DFT results

Q: What does PBEsol give for Ti2VAlC2 (space group P63mc, No. 186)?
A: The resistivity at 300 K is 30 μΩ cm.

Q: What does r2SCAN give for HfPt2Ni (space group I4/mmm)?
A: The resistivity at 300 K is 14 μΩ cm.